Computed values

Task: estimate the rev-vdW-DF2 result for SiCH3 on the Al/Cu-terminated η2-CuAl(001) surface, with a the longest and b the shortest cell axis.
Answer: nearest-neighbour Si_ads–Al_surf distance 2.53 angstrom, nearest-neighbour Si_ads–Cu_surf distance 2.59 angstrom, intra-adsorbate C–H bond length 1.10 angstrom and intra-adsorbate C–Si bond length 1.91 angstrom